Calculated properties

Q: What does HSE give for La2Ir3CuTl4 (P-4m2)?
A: The DOS within ~0.2 eV of E_F is 0.360 states/eV per atom.

Q: What does GGA-PBEsol give for LaCuO3 (R-3c) (+0.5% biaxial strain in the (0001) plane)?
A: The DOS within ~0.2 eV of E_F is 0.271 states/eV per atom and the E_strain is 0.315 meV atom⁻¹.

Q: What does HLE17 give for hexagonal MnNi5 (P-62m)?
A: The DOS within ~0.2 eV of E_F is 1.033 states/eV per atom, the spin polarisation in the vicinity of the Fermi level is -74.82 % and the highest spin magnetic moment among all atomic sites is 3.926 Bohr magnetons.

Q: What does GGA-PBEsol give for tetragonal TaTiCo4Mo2 (P-4m2)?
A: The DOS within ~0.2 eV of E_F is 0.996 states/eV per atom.

Q: What does DFT-LDA give for Ni3AgCuGa3 (Pmm2) (at 4 GPa)?
A: The DOS within ~0.2 eV of E_F is 0.475 states/eV per atom.

Task: estimate the mBEEF result for TiVCr2N4 (Pmm2) (at 4.5 GPa).
Answer: DOS within ~0.2 eV of E_F 0.420 states/eV per atom, spin polarisation in the vicinity of the Fermi level 39.43 % and highest spin magnetic moment among all atomic sites 2.797 Bohr magnetons

Task: estimate the GGA-PBEsol result for tetragonal Nb5Mo (P4/mmm).
Answer: DOS within ~0.2 eV of E_F 1.153 states/eV per atom

Task: estimate the HSE result for tetragonal Sr2Pd4ZnSi3 (P-4m2).
Answer: DOS within ~0.2 eV of E_F 0.411 states/eV per atom

Task: estimate the GGA-PBEsol result for cubic V6RhPd (Pm-3).
Answer: DOS within ~0.2 eV of E_F 1.143 states/eV per atom, VRH shear modulus G 100.3 GPa, Young's modulus (Voigt–Reuss–Hill average) 262.1 GPa, stiffness matrix element C11 405.2 GPa, stiffness matrix element C12 137.1 GPa and stiffness matrix element C44 82.43 GPa

Task: estimate the MS2 result for trigonal HfTaVN3 (P3m1) (same cell size and shape as HfTaNbN3).
Answer: DOS within ~0.2 eV of E_F 0.606 states/eV per atom

Q: What does r²SCAN give for MnCu4S5 (I-4) (+2% biaxial strain in the (001) plane, other dimensions held)?
A: The DOS within ~0.2 eV of E_F is 0.528 states/eV per atom, the spin polarisation in the vicinity of the Fermi level is 37.82 % and the highest spin magnetic moment among all atomic sites is 2.703 Bohr magnetons.

Q: What does PBEsol+SOC give for hexagonal PrPtPdIn (P63mc)?
A: The DOS within ~0.2 eV of E_F is 2.222 states/eV per atom, the highest spin magnetic moment among all atomic sites is 1.848 Bohr magnetons and the highest atom-resolved orbital moment m_L in absolute value is 1.673 Bohr magnetons.